Within PET-OMat-S (machine-learned potential), FePdB2 (Amm2) (-1.2% biaxial strain in the (001) plane) is found to have an E_strained − E_unstrained of 2.115 meV/atom and an avg. in-plane stress (+ = tension) of -2.953 GPa.
C1 Li6 S1 (P6̄m2) (+1.5% biaxial strain in the (0001) plane) was studied in MACE-MPA-0 (machine-learned potential), where its E_strained − E_unstrained equals 1.953 meV/atom and its avg. in-plane stress (+ = tension) equals 1.663 GPa.